Calculated properties

At the rev-vdW-DF2 level, SbTe3 [R-3m] shows a density ρ of 6.41 g cm⁻³, a ΔE vs. competing phases of 20 meV per atom and a density of states at the Fermi energy of 0.00 per eV per atom.